First-principles data

Calculations on a free-standing (101) film of 8 cation layers cut from monoclinic (P21/c) ZrO2 (with 3 H2O taken up on each face per 42 Å² cell) with r2SCAN+rVV10 (remark: not checked against measurements) yield a mean bond length of surface oxygen with 3 cation neighbours of 2.10 angstrom, an average net atomic charge (Bader) of surface oxygen with 3 cation neighbors of -1.30 e, a mean surface M–(μ_1-OH) distance of 2.07 angstrom, a mean QTAIM charge of surface OH with 1 nearest-neighbour cation of -0.69 e, an average bond length d_avg between surface OH and its 2 coordinating cations of 2.16 angstrom and a mean Bader charge q_B of surface OH species shared by 2 metal centres of -0.70 e. With r2SCAN+rVV10, we obtain for free-standing GeO₂ in the rutile structure (P42/mnm, (100) slab, thickness = 6 cation layers) ((2×2) surface cell of 51 Å², 5 H₂O adsorbed per side) (remark: not checked against measurements) a mean bond length of surface oxygen with 3 cation neighbours of 1.89 angstrom, an average net atomic charge (Bader) of surface oxygen with 3 cation neighbors of -1.30 e, a mean surface M–(μ_1-OH) distance of 1.85 angstrom, a mean QTAIM charge of surface OH with 1 nearest-neighbour cation of -0.65 e, an average bond length d_avg between surface OH and its 2 coordinating cations of 1.90 angstrom and a mean Bader charge q_B of surface OH species shared by 2 metal centres of -0.63 e.